Simulation summary

When half-Heusler ZrPtPb is calculated with GLLB-SC, the effective mass of electrons is 0.61 m_0.
When Re2GaC [P63/mmc, No. 194] is calculated with DFT (LDA) (remark: doubtful: it includes the strain energy of another functional's geometry), the E_form is 0.29 eV/atom.
We ran vdW-DF2 on CsNaZnS2 [C2/c, No. 15] and found that its effective mass of electrons is 0.25 m_0.
We ran rev-vdW-DF2 on PNO2F6 [C2/m] (remark: doubtful) and found that its m_h* (harmonic average over directions) is 9.174 m_0.
When La3AsS3 [P21/m, No. 11] (+1.6% uniaxial deformation along [001]) is calculated with SCAN0, the calculated bandgap energy is 1.74 eV.
When Zr2MoGe2 [P4/mbm] is calculated with PBEsol+DMFT, the maximum PM-phase persistent d-shell moment is 0.107 μ_B, the largest instantaneous d-shell magnetic moment is 1.744 μ_B and the quasi-particle mass in units of the bare band mass is 1.068.
We ran DFT-PBEsol on Na2PbI4 [Imma, No. 74] and found that its polycrystalline shear wave velocity is 1.407 km s⁻¹ and its θ_D^el is 139.9 K.
We ran DFT (r2SCAN) on LaSc3Co4Ge2Si2 [I4mm, No. 107] ((001) plane strained biaxially by -1%) and found that its lattice parameter a is 5.395 Å, its c-axis lattice parameter is 13.89 Å, its calculated density is 5.838 g/cm³, its mean nearest-neighbour (NN) spacing is 2.469 Å, its minimum first-shell distance around Si is 2.287 Å and its largest Si–ligand distance in the first coordination shell is 2.307 Å.
When Pd7Cu [I4/mmm, No. 139] is calculated with SevenNet-l3i5 (machine-learned potential), the E_form is -0.04 eV/atom.
We ran DFT (r2SCAN) on La5As4Bi [I4/mmm, No. 139] and found that its cell volume per atom is 31.2 A^3/atom.
We ran DD-RSH-CAM on Li3SeH [Pm-3m] (-0.5% biaxial strain in the (111) plane) and found that its calculated bandgap energy is 5.10 eV.
When Mg4IrPtAl2 [P-6m2, No. 187] (external pressure of 6 GPa) is calculated with DFT (r2SCAN), the cell volume per atom is 16.6 A^3/atom.